Simulation summary

We ran MACE-MPA-0 (machine-learned potential) on CSi$_7$ (P$\bar{4}$m2) (-3% uniaxial strain along [110]) and found that its mean atomic volume is 17 Å³ per atom.